formula	symmetry	functional	remark	alloy formation enthalpy from the P42/mnm parent compounds PbO2 and SiO2 [meV atom⁻¹]
PbSi3O8	No. 71	DFT (LDA)	doubtful: it includes the strain energy of another functional's geometry	191.3